Simulation summary

wurtzite AlN (P63mc), C on N's site next to Mg on Al's site, charge +1, spin 1/2, about C1 symmetry | r2SCAN on HSE06 geometries (remark: this charge is never the stable one) | spin population summed over all Al atoms 0.08 electrons | spin population summed over all C atoms 0.66 electrons | spin population summed over all Mg atoms 0.04 electrons | spin population summed over all N atoms 0.22 electrons
(0001) face of beta-Si3N4 bearing 6.0 NH2 and 6.0 NH species per square nanometre, O atom (in C4H10O2Sb; bonded to C and Sb; one of 2 alike) of the adsorbed product of the step N-H* + Sb(OEt)3 → N-Sb(OEt)2* + EtOH, surface coverage 0.67 nm⁻² | HSE06 ΔSCF on r2SCAN+rVV10 geometries (remark: not checked against measurements; the product may have lower forms; less sure, as electrons probably drifted into a level that the hole pulls down) | core-level O 1s binding-energy shift (relative to O bonded to C and Sb in gaseous Sb(OEt)3) -1.66 eV
the reaction CH* → C* + H* on Al/Ru-terminated RuAl(110) | rev-vdW-DF2 (remark: not checked against measurements) | Δ_rE for separately adsorbed species -0.02 eV
wurtzite GaN (P63mc), As on N's site next to Li on Ga's site, in its lowest form at each charge | HSE06 hybrid DFT (remark: not checked against measurements) | ε(-1/-2) − E_VBM at ΔV/V = -1.5% (hydrostatic) 2.216 eV | ε(-1/-2) − E_VBM at ΔV/V = +1.5% (hydrostatic) 2.128 eV | ε(-1/-2) − E_VBM at -2% biaxial (001) strain 2.012 eV | ε(-1/-2) − E_VBM at +2% biaxial (001) strain 2.148 eV | Fermi level above E_V at which the stable charge state changes between -1 and -2, for the lowest-energy defect orientation at -1% strain under uniaxial stress along [100] 2.110 eV | Fermi level above E_V at which the stable charge state changes between -1 and -2, for the lowest-energy defect orientation at +1% strain under uniaxial stress along [100] 2.156 eV
monoclinic ordered Sc0.125Al0.875N (Cm), Re atom occupying an Al lattice site, chemically ordered alloy, 2a site, 4 N neighbors, mean bond length 1.91 Å | DD-RSH-CAM (remark: a charge may not be stable) | minimum stable charge state -3 e
hydroxylated α-cristobalite SiO2(101) (single silanols, 4.9 OH/nm²), band of the bend of CH bonded to two C and Hf (mixed with the C-C stretch of CH bonded to two C and Hf; the 3rd highest in wavenumber of 5 such; 2 modes per cell) at the reacting site after the step O-Hf(C5H5)(NMe2)(OH)* + H2O → O-Hf(C5H5)(OH)2* + HNMe2 (earlier: HfCp(NMe2)3 binds at O-H and loses NMe2 as HNMe2, then H2O replaces the grafted group's NMe2 with OH, releasing HNMe2), cell area 1.6 nm² | DFT (PBEsol) (remark: such values missed their lab check in r2SCAN+rVV10; the product may have lower forms) | harmonic vibrational frequency (intensity-weighted average) 1005 cm⁻¹
Sr-Zr co-doped wurtzite AlN with 25% Sr and 25% Zr on the cation sites, zero external stress, single Al24Sr12Zr12N48 SQS cell, lowest-lying free (unconstrained) switching path found, 48-f.u. cell | r2SCAN meta-GGA (remark: not checked against measurements; the path passes a structure below both polar states) | activation barrier for ferroelectric switching 12.9 meV per formula unit
neutral aqueous hydrolysis of GeH2(OH)–SGeH3 (a cluster mimicking GeS2) at the Ge–S bond, associative reaction in pure water with 3 more waters included explicitly | LC-ωPBE-D3(BJ)/SMD//B3LYP-D4 (remark: this method missed its lab check; rough, as its top isn't a saddle) | log₁₀(k_TST/s⁻¹) per bond (pure H₂O, 25 °C) -3.7
the reaction RhF6(g) + 3 Zn(C2H5)2(g) → Rh(s) + 3 ZnF2(g) + 3 C2H4(g) + 3 C2H6(g) | RPBE//rev-vdW-DF2 (remark: this method missed its lab check, putting depositions too far uphill) | ZPE-uncorrected reaction energy (electronic energies only) -8.44 eV | reaction free energy ΔG(T = 200 °C, p_i = 1 bar for each gas) -11.77 eV | reaction free energy ΔG(T = 300 °C, p_i = 1 bar for each gas) -12.42 eV | reaction free energy ΔG(T = 400 °C, p_i = 1 bar for each gas) -13.06 eV
Pca2_1 Hf0.5Zr0.5O2(111) ferroelectric capacitor with Rh(111) electrodes under short-circuit boundary conditions, 6 cation planes thick, ordered alloy, fcc Rh strained to fit the film, abrupt single-domain model, polarization counted from cubic fluorite, with 1/2 N added for each outermost cation at its top interface, polarized away from the top interface | HSE06 band edges on the r2SCAN+rVV10 line-up (remark: this method missed its lab check) | electron Schottky barrier height with polarization pointing away from the interface 3.09 eV | n-type Schottky barrier with polarisation pointing towards the interface 2.61 eV | hole Schottky barrier height with polarization pointing away from the interface 2.66 eV | hole barrier Φ_h at the interface with positive bound polarization charge 3.14 eV
amorphous HfO2 film on a monolayer of MoS2, O atom (bonded to 3 Hf at 2.12 to 2.29 Å; 0.0 Å from the defect's centre; 2.0 Å into the amorphous HfO2 from the interface) at an O dangling bond (backed by three Hf) (charge 0; spin moment 1 μB; 2.0 Å into the amorphous HfO2 from the interface) in a stack | r2SCAN ΔSCF on HSE06+D3(BJ) geometries (remark: atoms' shifts narrowly missed their lab check; one small model of the interface; the mean of any spin-split line; the carrier is trapped on other atoms nearby) | O 1s chemical shift from the average binding energy in the bulk-like region of the amorphous HfO2 in the absence of the defect -0.42 eV
amorphous indium gallium zinc oxide with an atomic ratio of In:Ga:Zn = 3:2:1, O atom (bonded to 2 In and 1 Zn; 2.46 Å from the defect) at interstitial H (charge -1; as H on metal; nearest metals In at 1.8 Å, In at 1.9 Å, In at 2.7 Å, In at 3.0 Å and Zn at 3.2 Å) | r2SCAN meta-GGA (remark: such values missed their lab check; a learned potential made the glass; usually not the lowest form at this charge) | ¹⁷O QCC (C_Q) 2.75 MHz | quadrupolar asymmetry parameter η_Q 0.28
clean (-111) facet of m-ZrO2, reaction Zr* + 2 In(CH3)3(g) → [2 In in Zr's place, with 2 CH3 adsorbed]* + Zr(CH3)4(g) at a top Zr atom (originally bonded to 6 O), 1.33 nm² surface cell | HSE06-D3(BJ)//r2SCAN+rVV10 (remark: not checked against measurements; a state may be metastable) | ΔE of the conversion reaction 2.77 eV
Sn_3 on TiN(111):O, with O in all sites of the next N layer, energetically preferred 3D or upright adsorption geometry | r2SCAN+rVV10 (remark: an idealized termination) | shortest Sn-Sn distance in the cluster 2.72 Å | shortest distance to a surface O atom 2.18 Å | Q_Bader of the cluster 1.46 e | Hirshfeld-partitioned net spin moment on the supported cluster 0.0 μ_B | binding energy of the cluster to the surface, relative to the free cluster in the same frozen geometry (positive if bound) 1.60 eV
amorphous In-Ga-Zn oxide (In:Ga:Zn = 1:2:1), O atom (bonded to 1 In, 2 Ga and 1 Zn; 3.93 Å from the defect) at interstitial H (charge +1; as a hydroxyl; nearest metals Ga at 2.4 Å, Ga at 2.5 Å, Zn at 2.9 Å, In at 3.1 Å and Ga at 3.2 Å) | HSE06 on r2SCAN geometries (remark: such values missed their lab check; a learned potential made the glass) | ¹⁷O QCC (C_Q) -2.26 MHz
hexagonal NbN (P-6m2), fluorine trapped by the niobium vacancy, F coordination: 2 Nb + 4 N, incl. E_f(V_Nb) vs. elemental Nb, F source: HF, H2 released | PBEsol on rescaled r2SCAN geometries (remark: not checked against measurements) | dissolution energy neglecting zero-point vibrations 4.44 eV | ΔE_sol (with r2SCAN ZPE correction) 4.41 eV